1. low quartz (silica), F interstitial complexed with the H interstitial (F$_{i}$–H$_{i}$), charge +1, spin 1/2, about C1 symmetry, nucleus: O with 2 Si at 1.69 to 1.81 Å, with the most spin: r2SCAN on HSE06 geometries (remark: HSE06, which gave the structure, may spread the hole too far; in a test radical the isotropic part was over 25% off the all-electron value) isotropic part of the ¹⁷O hyperfine tensor -96.4 MHz, ¹⁷O anisotropic HFCC A$_{aniso}$ (A∥ = A$_{iso}$ + 2A_aniso) -118 MHz